At the r2SCAN level, Nb2Ni2Pd (P4/mbm, #127) shows a zz component of the Nb electric-field-gradient tensor in its principal axis system of -4.74 ×10²¹ V/m², a η of the EFG at Nb of 0.28, an absolute value of eQV_zz/h at the niobium nucleus of 36.7 MHz, a highest NQR transition frequency for Nb of 6.08 MHz, a zz component of the Ni electric-field-gradient tensor in its principal axis system of 4.08 ×10²¹ V/m² and a η of the EFG at Ni of 0.39.
At the r2SCAN level, Ag5Zn (Cm, #8) shows a zz component of the Zn electric-field-gradient tensor in its principal axis system of -0.50 ×10²¹ V/m², a η of the EFG at Zn of 0.94, an absolute value of eQV_zz/h at the zinc nucleus of 1.48 MHz and a highest NQR transition frequency for Zn of 0.394 MHz.
According to r2SCAN, Pd2Pt2Au3 (C2/m, #12) has a zz component of the Pd electric-field-gradient tensor in its principal axis system of -1.81 ×10²¹ V/m², a η of the EFG at Pd of 0.21, an absolute value of eQV_zz/h at the palladium nucleus of 28.9 MHz and a highest NQR transition frequency for Pd of 8.60 MHz.
According to r2SCAN, Ni2IrSi (Fmmm, #69) has a zz component of the Si electric-field-gradient tensor in its principal axis system of -1.88 ×10²¹ V/m² and a η of the EFG at Si of 0.75.
According to r2SCAN, ScFe4P12 (Im-3, #204) has a zz component of the Sc electric-field-gradient tensor in its principal axis system of 0.00 ×10²¹ V/m², a zz component of the Fe electric-field-gradient tensor in its principal axis system of 5.13 ×10²¹ V/m², a η of the EFG at Fe of 0.00, a zz component of the P electric-field-gradient tensor in its principal axis system of -5.46 ×10²¹ V/m² and a η of the EFG at P of 0.69.
According to r2SCAN, LaYNi4In2 (Pmm2) has a zz component of the La electric-field-gradient tensor in its principal axis system of -3.82 ×10²¹ V/m², a η of the EFG at La of 0.02, an absolute value of eQV_zz/h at the lanthanum nucleus of 19.0 MHz, a highest NQR transition frequency for La of 4.07 MHz, a zz component of the Y electric-field-gradient tensor in its principal axis system of 3.43 ×10²¹ V/m² and a η of the EFG at Y of 0.04.
At the r2SCAN+rVV10 level, K2PbCu2Br6 (C2/m, #12) shows a zz component of the Cu electric-field-gradient tensor in its principal axis system of 9.55 ×10²¹ V/m², a η of the EFG at Cu of 0.04, an absolute value of eQV_zz/h at the copper nucleus of 50.8 MHz and a highest NQR transition frequency for Cu of 25.4 MHz.
According to r2SCAN, NbPd5Pt6 (Immm, #71) has a zz component of the Nb electric-field-gradient tensor in its principal axis system of -2.05 ×10²¹ V/m², a η of the EFG at Nb of 0.57, an absolute value of eQV_zz/h at the niobium nucleus of 15.8 MHz and a highest NQR transition frequency for Nb of 2.57 MHz.